| Formula | Symmetry | Case | Theory | Remark | Result | expt. |
|---|---|---|---|---|---|---|
| Li2 Na4 Rh1 Sb4 | P4/mnc | - | r2SCAN+rVV10 | - | G-modulus 23 GPa; Young's modulus E 57 GPa | - |
| LiNdS2 | R-3m | P on S's site | r2SCAN+rVV10, against HSE06's band edges | 4f levels left out | dopant acceptor ionization energy EA − EV 1.10 eV; deepest defect transition level, from the nearer of the VBM and CBM 1.10 eV | - |
| O12 Tl6 W1 | R-3 | (0001) surface | DFT (r2SCAN) | - | ionization energy 7.0 eV | - |
| Be1 I2 | Ibam | - | HSE06+D3 | - | ΔHf -0.6 eV per atom | Be1 I2 (phase not stated): formation enthalpy -192.5 kJ/mol, or -0.665 eV/atom (298.15 K) |
| h-BN-type MgO | - | - | DFT (r2SCAN) | - | density 3.04 g/cc; signed distance to the hull of all other phases (positive above) 62 meV per atom; atomization energy per atom 5.19 eV per atom | MgO (Fm-3m): density 3.58 g/cm³ (Irtran 5), cohesive energy 5.182 eV per atom (enthalpy of atomization) |
| Na1 P1 Sn1 | R-3m | (01-12) surface | r2SCAN+rVV10 | - | surface energy γ 0.7 J m-2 | - |
| N2 Sc1 Ti3 | P6_3/mmc | - | DFT (r2SCAN) | - | volume 13 Å3/atom | - |
| Al9 Ba2 Ir9 | P4/nmm | - | r2SCAN+rVV10 | the magnetic order is undecided | maximum local moment m_max 0.09 Bohr magnetons; volume magnetization μ0M 0.00 T; absolute value of the spin polarization at EF 10 % | - |
| Cu1 Ga1 O6 Sc2 Zn1 | C2/m | - | DFT (r2SCAN) | - | ΔHf -2.6 eV per atom | - |
| Os1 S1 Si1 | Pmn2_1 | - | r2SCAN+rVV10 | - | theoretical energy gap 0.6 eV | - |
| LaFe3Si2 | P63/mmc | - | DFT (r2SCAN) | - | total magnetic moment per atom 1.0 μB per atom | - |
| Gd2Bi4O9 | Ibam | - | DFT (r2SCAN) | - | G-modulus 26 GPa; Young's modulus E 65 GPa | - |